## AlLa₂Si (space group Pmc2₁), neutral La vacancy (15-fold site), periodic cell with 32 atoms
LDA results
near-Fermi-level density of states (DOS, window half-width ≈ 0.4 eV): 0.903 states/eV per atom

## VSi2 (space group I4/mmm), Pb substituting for Si, 1 in 18
PBEsol results
near-Fermi-level density of states (DOS, window half-width ≈ 0.4 eV): 0.447 states/eV per atom

## Al₂CuTa (space group P4/mmm)
TASK results
near-Fermi-level density of states (DOS, window half-width ≈ 0.4 eV): 0.223 states/eV per atom

## corundum-type Ti₂O₃, H at the O position, 16.7% H doping
r2SCAN+rVV10 results
remark: doubtful: the average over energy may be far from the value at the Fermi level itself, and can even change the other way
near-Fermi-level density of states (DOS, window half-width ≈ 0.4 eV): 0.496 states/eV per atom

## V6Ni7 (space group R-3m), neutral Ni vacancy (6-fold site), 52-atom cell
r²SCAN results
near-Fermi-level density of states (DOS, window half-width ≈ 0.4 eV): 1.033 states/eV per atom
highest spin moment of any atom: 1.635 μB

## IrV₃Zr₂ (space group R3̄m), Mn at the vanadium position, substitution level 1/12
PBEsol results
remark: doubtful: the average over energy may be far from the value at the Fermi level itself, and can even change the other way
near-Fermi-level density of states (DOS, window half-width ≈ 0.4 eV): 0.889 states/eV per atom

## ZnPbTi4N2 (space group P-6m2), neutral Ti vacancy (site 1 of 2), 32-atom cell
r2SCAN+rVV10 results
near-Fermi-level density of states (DOS, window half-width ≈ 0.4 eV): 0.566 states/eV per atom

## Zr₃HfSe₆Te₂ (space group P3m1)
HSE06+D3(BJ) results
near-Fermi-level density of states (DOS, window half-width ≈ 0.4 eV): 0.132 states/eV per atom

## W₈LaC₉ (space group Cc), intermediate defect pair
HSE06 results
near-Fermi-level density of states (DOS, window half-width ≈ 0.4 eV): 0.293 states/eV per atom

## Al₂Zr₂Si₂C₅ (space group R3̄m)
LDA results
near-Fermi-level density of states (DOS, window half-width ≈ 0.4 eV): 0.131 states/eV per atom

## SnO, N substituting for O in a sheet, 25% N
r2SCAN+rVV10 results
near-Fermi-level density of states (DOS, window half-width ≈ 0.4 eV): 0.421 states/eV per atom

## A15 BiNb₃, neutral Bi vacancy, periodic cell with 32 atoms
PBEsol results
near-Fermi-level density of states (DOS, window half-width ≈ 0.4 eV): 0.969 states/eV per atom